Simulation summary

formula; system; theory; remark; result
bare TiN(100); one impact of a neutral 5 eV H atom, incident along the normal, aimed at a point 0.1 Å from the highest Ti atom, on a line that passes 0.10 Å from Ti 0.2 Å below the top and 0.10 Å from N 2.2 Å below the top, slab at 0 K; r²SCAN molecular dynamics; "not checked against measurements; the error in the total energy is over a tenth of the energy lost; one trajectory, not a mean; leaves out the loss to the electrons, which may be larger"; "KE of reflected H 4.67 eV; percentage of initial kinetic energy retained by the reflected hydrogen 93.5 %"
reconstructed adsorbate-free β-Si3N4(0001); one impact of a neutral 5 eV H atom, normal impact, 0.1 Å off the highest Si site, straight-line path 0.10 Å from an Si 0.6 Å beneath the top and 1.66 Å from an N at the top, slab temperature 0 K; r²SCAN molecular dynamics; "not checked against measurements; one trajectory, not a mean"; "KE of reflected H 4.47 eV; percentage of initial kinetic energy retained by the reflected hydrogen 89.5 %; θ_out of reflected H w.r.t. the surface normal 14 °; angle between the incident and final velocities of the scattered H 166 °"